Computed values

With SG4, we obtain for δ-AuSn a lowest ω<sub>opt</sub>(Γ) (< 0 if imaginary) of 55.48 cm-1.

Calculations on IrRh<sub>5</sub>Ni<sub>3</sub> in P31m (in the Co<sub>5</sub>IrNi<sub>3</sub> lattice) with GGA-PBEsol yield a lowest ω<sub>opt</sub>(Γ) (< 0 if imaginary) of 138.0 cm-1.

With SOGGA, we obtain for Ti<sub>2</sub>Zr<sub>2</sub>N<sub>3</sub> in C2/m a density of states N(E) averaged over approximately E<sub>F</sub> ± 0.2 eV of 0.364 states/eV per atom.

With rVV10, we obtain for HfNbSe<sub>4</sub> in P2/m a heat of formation of -0.99 eV per atom.

With r2SCAN+D3(BJ)-ATM, we obtain for Cs2PoBrCl5 in I4mm (biaxial ε_∥ = +3%, (100) plane) a computed lowest direct bandgap of 3.633 eV.

With HSE, we obtain for YAgSSe in Cmm2 (+0.75% uniaxial deformation along [010]) a computed lowest direct bandgap of 1.855 eV.

Calculations on Mg<sub>2</sub>CdSc<sub>6</sub>In<sub>3</sub> in C2/m with PET-OMat-S (machine-learned potential) yield a B<sub>0</sub> of 60 GPa.

Calculations on Ca2AuAl7 in P-4m2 with GGA-PBEsol yield a lowest ω<sub>opt</sub>(Γ) (< 0 if imaginary) of 51.28 cm-1, a phonon-limited in-plane resistivity ρ<sub>ab</sub> at 300 K of 10.41 μΩ-cm, a phonon-limited resistivity along the c axis at 300 K of 77.42 μΩ-cm, a total EPC strength λ of 0.193 and a conduction-electron mean free path at 300 K of 17.02 nm.

With r²SCAN, we obtain for Rb<sub>4</sub>SSe in R-3m (remark: doubtful) a hole effective mass m<sub>h</sub>* harmonically averaged over directions of 2.945 m0.

Calculations on barium carbodiimide (BaCN<sub>2</sub>) in R-3m (-0.5% equibiaxial strain in (0001)) with SCAN+rVV10 yield an average volume per atom of 20.0 Å³/atom.

With OFR2, we obtain for L12 TiPd3 in Pm-3m (remark: doubtful: the average over energy may be far from the value at the Fermi level itself, and can even change the other way) a density of states N(E) averaged over approximately E<sub>F</sub> ± 0.2 eV of 0.491 states/eV per atom and an average electron speed at the Fermi level of 2.235 10⁵ m/s.

With GGA-PBEsol, we obtain for hexagonal diamond elemental silicon (+0.75% equibiaxial strain in (0001)) a lowest ω<sub>opt</sub>(Γ) (< 0 if imaginary) of 94.54 cm-1, a direction-averaged lattice contribution to the thermal conductivity at 300 K of 99.63 W m-1 K-1, a 300 K lattice thermal conductivity (LTC) transverse to the c axis of 103.3 W m-1 K-1, a c-axis κ<sub>lat</sub> at 300 K of 92.37 W m-1 K-1 and a directionally averaged lattice thermal conductivity at 300 K without isotope scattering of 104.2 W m-1 K-1. Measurements on unstrained Si (Fd-3m) find a thermal conductivity of 150 W/(m K) (bulk) and a thermal conductivity of 149 W/(m K) (from heat flux at 100 K/cm gradient). Measurements on unstrained Si (diamond, Fd-3m) find a thermal conductivity of 1.5 W/(cm K).